Computed values

Formula & Case & Method & Remark & Quadrupole coupling C_Q of ²H [MHz] & Field-gradient asymmetry η \\
\hline
InGaZnO$_{4}$ in the amorphous phase & H atom (neighbours Ga at 1.69 Å (which has 4 O), In at 2.23 Å (5 O); nearest O at 2.52 and 2.54 Å) at an O vacancy holding one H (charge +1; as H on metal; the missing O was bonded to 2 In, 1 Ga and 1 Zn; nearest metals Ga at 2.0 Å, In at 2.3 Å, Zn at 2.3 Å, In at 2.4 Å and Zn at 3.3 Å) & HSE06 on r²SCAN geometries & such values missed their lab check, which had only other elements; a learned potential made the glass & 0.049 & 0.38 \\